Calculated properties

We ran r2SCAN on the P-4m2 phase of InAlP₂ with carbon substituted for 6.25% of its aluminum atoms (6.8×10²⁰ dopants per cm³) (ordered alloy, periodic array of neutral dopants, at the undoped r2SCAN lattice, site symmetry m, no spin-orbit coupling) (remark: not checked against measurements; another form is close in energy, and other methods may prefer it) and found that its calculated mean energy of the majority-spin C p level in the gap (above the valence band edge) is 0.33 eV, its calculated bottom of the majority-spin C p level in the gap (above the valence band edge) is 0.26 eV, its calculated top of the majority-spin C p level in the gap (above the valence band edge) is 0.42 eV, its filling of the majority-spin C p level in the gap is 100 % and its share on C of the majority-spin C p level in the gap is 29 %.
When an O atom (neighbours Ga at 1.95 Å (which has 5 O), In at 2.14 Å (5 O), In at 2.23 Å (6 O)) in amorphous In-Ga oxide (In:Ga = 1:2) (defect-free, quenched sample 5, 1 eV broadening, energy scale calibrated to ZnO's measured peak) is calculated with r2SCAN with half a core hole (remark: not checked against measurements; a learned potential made the glass), the peak cross-section of the O K-edge absorption (1st of 2 peaks) is 1.01 Mb and the peak cross-section of the O K-edge absorption (2nd of 2 peaks) is 1.08 Mb.
We ran HISS on a Si DB (N_3 back-bonds) with added Br near the SiO₂/Si₃N₄ interface (6.8 Å into the amorphous Si3N4 from interface 1) (remark: one site in one model; the site was built around H, so may be tight; a lower structure may be missing; not checked against measurements) and found that its binding energy (positive if bound) relative to a free Br atom (charge +1 before and after) is -0.73 eV, its binding energy (positive if bound) relative to a free Br atom (Fermi level at mid-gap of amorphous Si3N4) is 1.16 eV and its binding energy (positive if bound) relative to a free Br atom (Fermi level at the CBM of amorphous Si3N4) is 1.35 eV.
We ran PBEsol on r2SCAN+rVV10 geometries on 180° domain wall on (100) in ferroelectric orthorhombic Pca2_1 HfO₂ with W substituted for Hf at the wall (with the tetragonal pattern reversed and the polar layers in register, charge +2, defect at (0, 0, 0) of the non-polar parent's cell, one defect per 51 Å² of wall) (remark: not checked against measurements; uncorrected for its images' field, which can attract the wall) and found that its binding energy to the wall (positive if they attract) is 0.160 eV and its size of its energy difference between the two domains is 0.003 eV.
When C on Al's site next to Ga on Al's site in α-Al2O3 [R-3c] (charge +3, spin 1, about C1 symmetry, nucleus: Al with 6 O at 1.83 to 2.00 Å, 3.26 Å from the atom with the most spin) is calculated with r2SCAN on HSE06 geometries, the net spin on the atom (in its Voronoi cell) is -0.008 electrons.
When an O atom (neighbours Ga at 1.83 Å (which has 4 O), Zn at 1.91 Å (4 O), Zn at 1.97 Å (4 O); 2.53 Å from the defect) at an O vacancy (charge 0; the missing O was bonded to 2 In and 2 Zn; nearest metals In at 1.6 Å, In at 1.9 Å, Zn at 2.4 Å, Zn at 3.1 Å and Ga at 3.6 Å) in low-density non-crystalline InGaZnO₄ (mass density 5.53 g/cm³) (1 eV broadening, energy scale calibrated to ZnO's measured peak) is calculated with LAK with a full core hole on r2SCAN geometries (remark: such values missed their lab check; a learned potential made the glass), the onset of the O K-edge absorption (where the cross-section reaches 0.25 Mb) is 531.60 eV, the centroid of the O K-edge absorption (over 528 to 548 eV) is 538.22 eV, the peak energy of the O K-edge absorption (1st of 2 peaks) is 534.5 eV and the peak energy of the O K-edge absorption (2nd of 2 peaks) is 543.8 eV.
We ran binary-encounter-Bethe (BEB) theory on G0W0 levels//ωB97X-D3(BJ) on gaseous GeEtCl2 (name: dichloro(ethyl)germanium) (remark: this method missed its lab check) and found that its peak total electron-impact ionization cross section is 16.4 Å².
We ran ωB97M-V//ωB97X-D3(BJ) on gaseous CoCp(CO)(thf) (name: carbonyl(cyclopentadienyl)(tetrahydrofuran)cobalt) (remark: not checked against measurements; a ground state's spin is unsure; spin-contaminated) and found that its vertical ionization energy is 6.31 eV and its adiabatic electron affinity (the anion is in loosely held pieces) is 0.69 eV.
When the reaction Ga(C2H5)3(g) → Ga(C2H5)2* + C2H5* (dissociative adsorption; Ga(C2H5)2 goes to the P atom and C2H5 to the In atom) at two bonded surface atoms (bare In and bare P) on bare InP(111)A-(2×2) (1.80 nm² cell) is calculated with transition-state theory on r2SCAN+rVV10 (remark: this method missed its lab check on barriers), the log10 of the rate constant of crossing the barrier in s⁻¹ (from the adsorbed state, 400 °C) is 11.0, the log10 of the rate constant of crossing the barrier in s⁻¹ (from the adsorbed state, 550 °C) is 11.2 and the log10 of the rate constant of crossing the barrier in s⁻¹ (from the adsorbed state, 700 °C) is 11.3.
When Si-C bond oxidation of Si(OH)₂F-CH₂SiH₃ (cluster model for SiC or SiCO) by aqueous peroxyacetic acid (3 further explicit waters, etchant at 1 mol/L, multistep oxidation) is calculated with ωB97M-V/SMD//B3LYP-D4 (remark: this method missed its lab check; in ωB97M-V/SMD it lies below a neighboring minimum, so is no barrier from that side), the Gibbs energy of the first transition state relative to the separated reactants (Si-O forms and H transfer, 25 °C) is 59.8 kJ/mol.
When an O atom (neighbours In at 2.12 Å (which has 6 O), In at 2.15 Å (5 O), In at 2.18 Å (6 O)) in a-InZnO (In:Zn = 5:1) (defect-free, quenched sample 1, 1 eV broadening, energy scale calibrated to ZnO's measured peak) is calculated with LAK with a full core hole on r2SCAN geometries (remark: such values missed their lab check; a learned potential made the glass), the onset of the O K-edge absorption (where the cross-section reaches 0.25 Mb) is 530.80 eV, the centroid of the O K-edge absorption (over 528 to 548 eV) is 538.03 eV, the peak energy of the O K-edge absorption (1st of 2 peaks) is 532.9 eV and the peak energy of the O K-edge absorption (2nd of 2 peaks) is 537.6 eV.
We ran optB88-vdW//rev-vdW-DF2 on Ir(CH2CHCH2)3 adsorbed on Ir(211) precovered with 5.5 H per nm² (1.82 nm² cell) (remark: the same calculation in rev-vdW-DF2 missed its lab check on clean surfaces) and found that its adsorption energy (negative if bound) is -3.36 eV and its change in adsorption energy from the clean surface (positive if weaker) is 1.97 eV.